crystal; space group; case; functional; remark; result
B2NP; P3m1; +1.6% uniaxial strain along [1-100]; PET-OMAD-S (machine-learned potential); -; "energy relative to the unstrained cell 2.392 meV/atom; uniaxial stress, positive in tension 5.168 GPa"
hcp Sc; P63/mmc; -4.5% uniaxial strain along [0001], other dimensions held; PET-OMAD-S (machine-learned potential); -; "energy relative to the unstrained cell 13.57 meV/atom; uniaxial stress, positive in tension -4.684 GPa"
rutile-type RhO2; -; -4.5% biaxial strain in the (110) plane; PET-MAD-S 1.6 (machine-learned potential); -; "energy relative to the unstrained cell 90.11 meV/atom; mean in-plane stress, positive in tension -34.73 GPa"
cubic antiperovskite Ca3NSb; -; -3% biaxial strain in the (111) plane, other dimensions held; PBE+D4; -; "energy relative to the unstrained cell 21.09 meV/atom; mean in-plane stress, positive in tension -5.299 GPa"
aluminum nitride AlN; -; +1.5% uniaxial strain along [11-20], other dimensions held; PET-MAD-S 1.6 (machine-learned potential); -; "energy relative to the unstrained cell 2.769 meV/atom; uniaxial stress, positive in tension 5.537 GPa"
La-In compound LaIn3; Pm-3m; +4.5% uniaxial strain along [110], other dimensions held; PBE+D3(BJ); doubtful; energy relative to the unstrained cell 15.34 meV/atom
Sm-type Li; -; +3.38% shear strain between [11-20] and [0001]; PET-OMat-S (machine-learned potential); -; "energy relative to the unstrained cell 0.291 meV/atom; shear stress 0.122 GPa"
rosiaite-type PbSb2O6; -; +2% biaxial strain in the (0001) plane, other dimensions held; PET-MAD-S 1.6 (machine-learned potential); -; "energy relative to the unstrained cell 12.30 meV/atom; mean in-plane stress, positive in tension 6.381 GPa"
AlB2-type TiB2; P6/mmm; +2.4% uniaxial strain along [1-100]; PET-MAD-S 1.6 (machine-learned potential); -; "energy relative to the unstrained cell 7.482 meV/atom; uniaxial stress, positive in tension 11.58 GPa"
hexagonal close-packed Os; -; +1.5% shear strain between [0001] and [1-100]; PET-OMAD-S (machine-learned potential); -; "energy relative to the unstrained cell 2.085 meV/atom; shear stress 3.196 GPa"
gallium antimonide GaSb; -; +2.4% biaxial strain in the (001) plane, other dimensions held; PET-OMAD-S (machine-learned potential); -; "energy relative to the unstrained cell 10.30 meV/atom; mean in-plane stress, positive in tension 2.306 GPa"
Cu2O; Pn-3m; +0.5% uniaxial strain along [001]; PBE+D3(BJ); -; "energy relative to the unstrained cell 0.018 meV/atom; uniaxial stress, positive in tension 0.090 GPa"